DFT results

We ran LAK on the lead hafnium zirconium oxide Pb$_{3}$HfZr$_{2}$O$_{9}$ (space group P3m1, no. 156) (-1.5% (0001) biaxial strain) and found that its harmonic average of the effective mass of holes over crystal directions is 0.909 m_0, its E(ε) − E(0) is 6.458 meV per atom and its mean in-plane normal stress in the tension-positive convention is -4.382 GPa.

We ran PBEsol on Ca2FeMoO6 (space group P21/c) (+3% biaxial strain in the (010) plane) (remark: doubtful) and found that its E(ε) − E(0) is 15.97 meV per atom and its mean in-plane normal stress in the tension-positive convention is 7.894 GPa.

We ran HSE06@PBE on SrGeMoO$_{6}$ (space group P312, no. 149) (-2.25% (11$\bar{2}$0) biaxial strain) and found that its calculated band gap E$_{g}$ is 3.66 eV.

We ran PW91 on CoPt2Ni3Si6 (space group P4mm) (remark: doubtful: it includes the strain energy of another functional's geometry) and found that its enthalpy of formation is -0.42 eV/atom.

We ran PBEsol on the aluminum nitride AlN and found that its bulk modulus K is 201 GPa. Measurements on it find a bulk modulus of 220 GPa (wurtzite).

We ran TPSS on the iridium germanide IrGe (space group Pnma, no. 62) (-1% (001) biaxial strain) and found that its N(E) within ~0.2 eV of E$_{F}$ is 0.522 states/eV per atom, its E(ε) − E(0) is 2.411 meV per atom and its mean in-plane normal stress in the tension-positive convention is -2.637 GPa.

We ran PBE on the aluminum phosphide AlP (space group R$\bar{3}$m, no. 166) and found that its Debye temperature from elastic wave velocities is 523.8 K. In the lab, AlP (F-43m) shows a Debye temperature of 687 K (300 K).

When ordered W$_{0.25}$Mo$_{0.75}$Se$_{2}$ (space group Imm2, no. 44) is calculated with PET-MAD-S 1.6+D3(BJ) (machine-learned potential), the cell volume per atom is 20.8 Å³/atom.

We ran PET-OMAD-S (machine-learned potential) on Ca3PbSe (space group Pm-3m) (at 1 GPa) and found that its bulk modulus K is 38 GPa.

We ran revPBE on the calcium chromium oxide CaCrO$_{4}$ (space group I4$_{1}$/amd, no. 141) (+1.5% (001) biaxial strain) and found that its calculated min. direct gap is 2.376 eV.

When V$_{3}$P$_{2}$Se$_{3}$ (space group P$\bar{6}$2m, no. 189) is calculated with SevenNet-0 (machine-learned potential), the lowest zone-centre optic mode frequency (negative when imaginary) is -134.2 cm-1.

We ran GFN1-xTB (tight binding) on a 2D sheet of ordered WS$_{1.5}$Se$_{0.5}$ (strained -2% along both in-plane axes) and found that its calculated min. direct gap is 2.311 eV.